Computed values

At the r²SCAN+rVV10 with HSE06 band edges level, Imma SiB3(010) on I4/m Ba2CaWO6(112) shows a band offset VBM(film) − VBM(substrate) of 2.06 eV and a band offset CBM(film) − CBM(substrate) of 0.00604 eV.
According to r²SCAN+rVV10, I4/mmm TaNi₂(001) deposited on P4₂/nmc ZrO₂(001) has a minimum atom–atom distance between film and substrate of 1.84 angstrom and an interface dipole of 0.529 eV.
At the r²SCAN+rVV10 level, P3̄m1 Nd₂O₂S(0001) deposited on Fm3̄m CeO₂(111) shows an ideal work of separation (W_sep) of 2.08 J m-2, a minimum atom–atom distance between film and substrate of 2.37 angstrom and an interface dipole of -0.541 eV.
At the HSE06 with spin–orbit coupling level, the In₀.₅Ga₀.₅Sb/In₀.₁₈₇₅Al₀.₈₁₂₅As₀.₅Sb₀.₅ heterojunction grown on GaSb(001) shows a band offset CBM(second layer) − CBM(first layer) of 0.338 eV, a band offset VBM(first layer) − VBM(second layer) of 0.734 eV, a calculated band gap Eg of the first layer of 0.328 eV and a calculated band gap Eg of the second layer of 1.40 eV.
According to r²SCAN+rVV10 with HSE06 band edges, Pbam Ca2SnO4(010) on I-42d CuInSe2(101) has a band offset VBM(film) − VBM(substrate) of -2.60 eV and a band offset CBM(film) − CBM(substrate) of 1.14 eV.
According to r²SCAN+rVV10 with HSE06 band edges, P6̄c2 BaTiSi₃O₉(0001) deposited on Fm3̄m K₂O(111) has a band offset VBM(film) − VBM(substrate) of -3.61 eV and a band offset CBM(film) − CBM(substrate) of -1.76 eV.
According to r²SCAN+rVV10, Mo(110)/scheelite-type CaWO₄(001) (remark: this method failed a lab check: a work of adhesion's change between two substrates) has a separation work of 1.51 J m-2, a work of adhesion Wad (at most 2γ_metal) of 1.51 J m-2 and an equilibrium wetting angle θeq of 123 degrees.
At the r²SCAN+rVV10 with HSE06 band edges level, Fm3̄m AgBr(110) deposited on Cmcm KCuO₂(010) shows a band offset VBM(film) − VBM(substrate) of -0.842 eV and a band offset CBM(film) − CBM(substrate) of -1.84 eV.
At the r²SCAN+rVV10 level, Pmc21 AlGaN2(100) [wurtzite (11-20)] on Pnma K2SO4(100) shows an ideal work of separation (W_sep) of 0.683 J m-2, a minimum atom–atom distance between film and substrate of 1.92 angstrom and an interface dipole of 2.90 eV.
According to r²SCAN+rVV10, P63/mcm Hf5Ge3(10-10) on F-43m BeTe(110) (remark: this method failed a lab check: work of separation) has an ideal work of separation (W_sep) of 1.65 J m-2.
At the r²SCAN+rVV10 level, Pm3̄m CsBr(110) deposited on P6̄c2 BaTiSi₃O₉(0001) shows a minimum atom–atom distance between film and substrate of 2.75 angstrom.
At the r²SCAN+rVV10 with HSE06 band edges level, P4mm BaTiO₃(100) deposited on R3̄m NaTmS₂(101̄4) (remark: 4f levels left out) shows a band offset VBM(film) − VBM(substrate) of -1.80 eV and a band offset CBM(film) − CBM(substrate) of -1.68 eV.
According to r²SCAN+rVV10, P6/mmm YSi₂(101̄0) deposited on P4₂/mnm GeO₂(100) has a minimum atom–atom distance between film and substrate of 1.62 angstrom and an interface dipole of -0.957 eV.
At the r²SCAN+rVV10 level, P63/mmc Zr2InN(0001) on P-3m1 ZrSe2(0001) shows a minimum atom–atom distance between film and substrate of 2.58 angstrom and an interface dipole of -0.674 eV.
At the r²SCAN+rVV10 level, Pm-3m KMgF3(110) on F-43m GaAs(110), fit 2 shows an ideal work of separation (W_sep) of 0.774 J m-2, a minimum atom–atom distance between film and substrate of 2.06 angstrom and an interface dipole of -1.46 eV.
At the r²SCAN+rVV10 level, Fm3̄m Cu(111) deposited on R3̄ CaSnO₃(0001) (remark: this method failed a lab check: work of separation) shows an ideal work of separation (W_sep) of 0.573 J m-2.